Calculated properties

PBEsol run on LaCuSn (space group P63/mmc), r2SCAN structure finished: a-axis ρ₀λ figure of merit in the constant-mean-free-path approximation = 39.1 ×10⁻¹⁶ Ω m², ρ₀λ product along c (constant mean free path approximation) = 84.7 ×10⁻¹⁶ Ω m², ratio λ/⟨σ⟩ of mean free path to direction-averaged conductivity (constant λ) = 47.7 ×10⁻¹⁶ Ω m²
LAK run on CaGa (space group Cmcm, no. 63), r²SCAN geometry, a < c < b setting (remark: the lattice has imaginary phonons at 295 K in one or more functionals) finished: a-axis ρ₀λ figure of merit in the constant-mean-free-path approximation = 9.46 ×10⁻¹⁶ Ω m², ρ₀λ product along b (constant mean free path approximation) = 36.3 ×10⁻¹⁶ Ω m², ρ₀λ product along c (constant mean free path approximation) = 32.1 ×10⁻¹⁶ Ω m², ratio λ/⟨σ⟩ of mean free path to direction-averaged conductivity (constant λ) = 18.2 ×10⁻¹⁶ Ω m²
PBEsol run on D019 Ni3Sn, at the r2SCAN equilibrium geometry finished: a-axis ρ₀λ figure of merit in the constant-mean-free-path approximation = 19.6 ×10⁻¹⁶ Ω m², ρ₀λ product along c (constant mean free path approximation) = 7.40 ×10⁻¹⁶ Ω m², ratio λ/⟨σ⟩ of mean free path to direction-averaged conductivity (constant λ) = 12.7 ×10⁻¹⁶ Ω m²
HSE06 run on HfBe5 (space group P6/mmm, no. 191), at the r2SCAN equilibrium geometry finished: a-axis ρ₀λ figure of merit in the constant-mean-free-path approximation = 16.8 ×10⁻¹⁶ Ω m², ρ₀λ product along c (constant mean free path approximation) = 22.4 ×10⁻¹⁶ Ω m², ratio λ/⟨σ⟩ of mean free path to direction-averaged conductivity (constant λ) = 18.3 ×10⁻¹⁶ Ω m²